Computed values

At the DFT (r2SCAN) level, Cu (fcc) sigma-3 (111)[1-10] symmetric tilt grain boundary containing Ar (solute concentration at the boundary of 1 atom/0.66 nm²) (remark: not checked against measurements) shows a ΔE_seg,FS from substitutional bulk Cu, minimum-energy site on either fracture surface, negative if bound of -6.03 eV. At the DFT (r2SCAN) level, Na at the coincidence boundary between Cu (111) and Ru (0001) (solute coverage 1 atom per 0.72 nm², 13:12 coincidence cell, 16.1° rotation, Ru strained -2.7% and -2.7%) (remark: not checked against measurements; an idealized interface, with no sites tried inside the Ru; the conductor would break within itself first) shows a free-surface segregation energy of a solute from a substitutional site in bulk Cu to the Cu fracture surface (negative if bound) of -2.61 eV.